DFT results

monoclinic BaZrTi₂O₇ (space group C2, #5) by DFT-LDA (remark: doubtful) → mh* (harmonic average over directions) 3.211 m_e
Mg3CdZn2Te6 (space group Cm) by hybrid DFT (HSE06) → V/N 32.3 Å3/atom
trigonal AuSnCo₆In₄ (space group P3m1, #156) by DFT (PBEsol) → net spin moment 0.52 Bohr magnetons per atom
Nb3Rh (space group Cmcm) by PET-OMat-S (machine-learned potential) → isotropic shear modulus μ (Hill approximation) 50.25 GPa, Young's modulus (Voigt–Reuss–Hill average) 138.5 GPa, νH 0.378, aggregate compressional wave velocity VP 5.269 km/s, speed of sound (shear waves, polycrystal) 2.334 km/s, Debye temperature (elastic) 304.0 K
monoclinic C₈H₄As₂ (space group P2₁/c, #14), at 4 GPa by r2SCAN+D3(BJ) (remark: without LO-TO splitting) → highest-frequency Γ mode without LO–TO splitting 3199 cm⁻¹
orthorhombic Ba₃Sr₃Zn₂CdIn₃ (space group Imm2, #44) by AM05 (remark: doubtful: it includes the strain energy of another functional's geometry) → ΔEf -0.31 eV per atom
hexagonal YAgPb (space group P6₃/mmc, #194) by DFT (PBEsol) → lowest q = 0 optical phonon frequency ν_opt (minus sign if imaginary) -86.85 cm⁻¹
monoclinic ordered Hf₀.₅Zr₀.₅SnS₄ (space group P2/m, #10), +4.5% shear strain between [100] and [010] by optB88-vdW (remark: doubtful: the gap is so narrow that the bands may be crossed or inverted) → computed minimum vertical band gap 0.618 eV